Calculated properties

TaRuAs (F-43m), +3% biaxial strain in the (111) plane
functional: PBEsol
elastic strain energy: 29.39 meV per atom
half-trace of the in-plane stress tensor (compression negative): 8.950 GPa

ZrSn2S3Se3 (P3m1), (0001) in-plane biaxial strain of -0.5%
functional: r2SCAN+D3(BJ)
cell length a: 3.726 Å
lattice parameter c: 18.26 Å
ρ_calc: 5.006 g cm⁻³
mean nearest-neighbor separation: 2.627 Å
shortest bond length from Se to its first coordination sphere: 2.679 Å
longest Se–neighbour distance in the first coordination sphere: 2.684 Å

Ir-Cu-Al compound Ir2CuAl (P4/mmm)
functional: r²SCAN
formation energy from the elements: -0.41 eV/atom

strontium beryllium arsenide (Sr2BeAs2) (Cmc2_1), in the Sr2BeP2 lattice
functional: PBEsol
remark: without LO-TO splitting
highest optical phonon frequency at Γ: 542 cm^-1

Co-W compound CoW (Pm-3m)
functional: r²SCAN
remark: not the ground state
net magnetization: 1.18 μB/atom

InSbS4 (P2/m)
functional: MACE-MPA-0+D3(BJ) (machine-learned potential)
remark: doubtful: it relaxed to a cell whose proportions differ from the given one's by over 8%
formation energy from the elements: -0.40 eV/atom

TlK4CuO2S (P4/mmm)
functional: HSE06
remark: without LO-TO splitting
highest optical phonon frequency at Γ: 605 cm^-1

RuIn3 (P42/mnm), +0.8% uniaxial strain along [110]
functional: HSE06
calculated minimum vertical band gap: 1.083 eV

LiZnAsO4 (I-4)
functional: PET-OMAD-S+D3(BJ) (machine-learned potential)
elastic stiffness coefficient c44: 33.31 GPa
VRH Poisson's ratio: 0.352
longitudinal wave velocity of the polycrystalline aggregate: 4.619 km s⁻¹
transverse acoustic velocity v_T in polycrystalline form: 2.207 km s⁻¹
θ_D^el: 317.8 K

SrMgAg2Zn2 (P-3m1)
functional: HISS
electronic DOS in a window of about ±0.2 eV centered on the Fermi energy: 0.372 states/eV per atom

scandium tungsten nitride (ScWN3) (Ama2)
functional: PBEsol
volume: 13.0 Å³ per atom

niobium aluminum carbide (Nb3AlC) (Pm-3m)
functional: N12
VRH Poisson's ratio: 0.395
longitudinal wave velocity of the polycrystalline aggregate: 5.812 km s⁻¹
transverse acoustic velocity v_T in polycrystalline form: 2.426 km s⁻¹
θ_D^el: 328.4 K

8H-SiC, at 2 GPa
functional: r2SCAN+D4
calculated band gap: 2.13 eV
measured: SiC (8H, P63mc) at ambient pressure: band gap = 2.86 eV (indirect, exciton gap)

MgHfSb (P4/nmm)
functional: PBEsol
lowest Γ-point phonon frequency excluding acoustic modes (imaginary reported as negative): 92.49 cm^-1
e-ph resistivity at 300 K (I ∥ ab): 8.921 μΩ·cm
e-ph resistivity at 300 K (I ∥ c): 106.3 μΩ·cm
electron-phonon mass enhancement parameter λ: 0.101
electron mean free path λ (300 K): 24.90 nm

CsKRb2Li4Te4 (I4mm)
functional: mBJ
calculated minimum vertical band gap: 3.738 eV

Zn4SSeTe2 (I-42m)
functional: PET-OMAD-S (machine-learned potential)
formation energy from the elements: -0.54 eV/atom

barium calcium beryllium antimonide (BaCaBeSb2) (Cmc2_1), +1.6% (100) biaxial strain, out-of-plane dimension fixed
functional: r²SCAN
mean nearest-neighbor separation: 2.941 Å
shortest bond length from Sb to its first coordination sphere: 2.669 Å
longest Sb–neighbour distance in the first coordination sphere: 2.732 Å

Ge3Sn2SeTe4 (I4mm)
functional: PBE0-1/3+SOC
remark: doubtful
calculated minimum vertical band gap: 0.984 eV

Nb-Mo compound Nb5Mo3 (P4/mmm), (100) in-plane biaxial strain of +2%
functional: HISS
volume: 17.2 Å³ per atom

Pt5Al (P-62m), on the lattice of Pt5In
functional: PBEsol
electronic DOS in a window of about ±0.2 eV centered on the Fermi energy: 1.052 states/eV per atom

TeS2 (R-3m)
functional: M08-HX
calculated band gap: 2.83 eV

tantalum aluminum silicide (TaAlSi) (Fdd2)
functional: r2SCAN+SOC
formation energy from the elements: -0.38 eV/atom

zirconium niobium selenide (ZrNbSe4) (I-4m2), under uniaxial strain of -1% in the [001] direction
functional: PET-OMAD-S (machine-learned potential)
elastic strain energy: 0.505 meV per atom
uniaxial tensile stress (negative in compression): -0.734 GPa

sodium copper iodide (Na4CuI5) (Immm)
functional: r²SCAN
remark: doubtful
electron band mass: 0.35 m0

Sc-Zn compound ScZn2 (Cmmm)
functional: PBEsol
ρ_0λ along c: 6.270 10⁻¹⁶ Ω m²
relative energy E_rel (reference: P6/mmm structure): -0.19 meV per atom

Ga3AlP2Sb2 (R3m), under uniaxial strain of -2.4% in the [11-20] direction
functional: PBEsol
remark: without LO-TO splitting
highest optical phonon frequency at Γ: 428 cm^-1

Sc-Zn-Al compound Sc2ZnAl3 (R-3m), (0001) in-plane biaxial strain of +0.75%
functional: HSE06
lowest Γ-point phonon frequency excluding acoustic modes (imaginary reported as negative): 117.3 cm^-1

PbMg4SeTe4 (I4/mmm), at 2 GPa
functional: HISS+SOC
calculated band gap: 1.02 eV

elpasolite Cs2KScCl6
functional: r²SCAN
volume: 32.5 Å³ per atom

Rb-Sr-In compound Rb2SrIn (P4/mmm)
functional: rev-vdW-DF2
remark: doubtful
electronic DOS in a window of about ±0.2 eV centered on the Fermi energy: 1.265 states/eV per atom
average Fermi velocity: 2.455 10⁵ m/s

Cu-Rh-Al compound Cu3RhAl4 (Im-3m)
functional: r²SCAN
formation energy from the elements: -0.47 eV/atom

Y-Co-Ga compound Y2CoGa3 (Cm)
functional: r²SCAN
mean first-shell distance ⟨R⟩ for the Ga site: 2.462 Å